Computed values

- TiMoSe4, nanosheet: GGA-PBEsol work function 5.60 eV
- LuLaTe6, sheet, -2.4% biaxial strain in its plane: GGA-PBEsol (remark: doubtful) work function 4.56 eV
- vanadium ditelluride, nanosheet, +1% biaxial strain in its plane: GGA-PBEsol work function 4.64 eV
- VMoS4, nanosheet: LDA work function 6.10 eV
- WS2, sheet: GGA-PBE work function 5.68 eV
- Ga2Se2Te, nanosheet: r²SCAN work function 5.41 eV
- Zr2Mo2Te3Se5, nanosheet: PW91 (remark: doubtful) work function 5.03 eV
- SnSeTe, nanosheet: HSE (remark: doubtful: this k-mesh is coarse for a metal) work function 5.17 eV